Computed values

optB88-vdW//r2SCAN+rVV10 predicts that tricarbonyl(trimethylenemethane)ruthenium adsorbed on a full inhibitor layer of butanal (bound by butanal → C4H7O* + ½ H2; 5.6 per nm²) on bare TiN(100) (1.78 nm² cell) (remark: not checked against measurements; its electronic state is in doubt) has an energy change on adsorption of the intact molecule (negative if bound) of -0.65 eV.
rev-vdW-DF2//r2SCAN+rVV10 gives tricarbonyl(trimethylenemethane)ruthenium adsorbed on a full inhibitor layer of HCOOH (bound by HCOOH → CHO2* + ½ H2; 7.6 per nm²) on clean Ru(0001) surface (1.57 nm² cell) (remark: not checked against measurements) an energy change on adsorption of the intact molecule (negative if bound) of -0.50 eV.
HSE06-D3(BJ)//r2SCAN+rVV10 gives MoF6 adsorbed on a-Al2O3 (F coverage: 7.2 nm⁻²) (1.11 nm² cell) (remark: not checked against measurements; a lower, reacted state exists; includes a rearrangement of the surface; one patch of a glass that a learned potential made; the slab has a lower form) an energy change on adsorption of the intact molecule (negative if bound) of -2.02 eV.
optB88-vdW//r2SCAN+rVV10 predicts that MoO2Cl2 adsorbed on a full inhibitor layer of trimethoxy(phenyl)silane (bound by SiPh(OMe)3 → SiC9H13O3* + ½ H2; 1.3 per nm²), less one molecule per cell, on bare Mo(110) (1.54 nm² cell) (remark: not checked against measurements) has an energy change on adsorption of the intact molecule (negative if bound) of -4.93 eV.